Simulation summary

Within HSE06, Mn on Ga's site next to O on N's site in wurtzite GaN [P63mc] (charge +1, spin 2, about Cs symmetry, nucleus: Ga with 4 N at 1.94 to 1.98 Å, 3.24 Å from the atom with the most spin) (remark: the isotropic part lacks core polarization) is found to have a principal ⁶⁹Ga hyperfine value (smallest in size) of 14.3 MHz, a principal ⁶⁹Ga hyperfine value (middle in size) of 14.4 MHz and a principal ⁶⁹Ga hyperfine value (largest in size) of 17.0 MHz.
Within HSE06, the (Mg<sub>Ga</sub>–Cl<sub>O</sub>) defect complex in β-gallia (charge +1, spin 1/2, on the O site with 3 Ga at a mean 1.91 Å and the Ga site with 6 O at a mean 2.00 Å, about C1 symmetry, nucleus: Ga with 6 O at 1.93 to 2.09 Å, 2.09 Å from the atom with the most spin) (remark: the isotropic part lacks core polarization) is found to have a principal ⁶⁹Ga hyperfine value (smallest in size) of -40.7 MHz, a principal ⁶⁹Ga hyperfine value (middle in size) of -41.4 MHz and a principal ⁶⁹Ga hyperfine value (largest in size) of -42.2 MHz.